DFT results

We ran r²SCAN on an O atom (neighbours Zn at 1.86 Å (which has 4 O), Zn at 1.91 Å (4 O), In at 2.05 Å (3 O); 5.09 Å from the defect) at an O vacancy holding one H (charge 0; as H on metal; the missing O was bonded to 1 Ga and 2 Zn; nearest metals Ga at 1.7 Å, Zn at 2.8 Å, Zn at 2.8 Å, In at 3.0 Å and In at 3.6 Å) in InGaZnO₄ (amorphous, low density, 4.75 g/cm³) (remark: not checked against measurements; a learned potential made the glass; this form is never the stable one in HSE06) and found that its ¹⁷O isotropic hyperfine coupling constant is -57.9 MHz, its smallest-magnitude principal component of the oxygen-17 hyperfine interaction is -46.3 MHz, its principal value of A(¹⁷O) with the second-largest magnitude is -46.9 MHz and its principal ¹⁷O HFCC (largest in magnitude) is -80.5 MHz.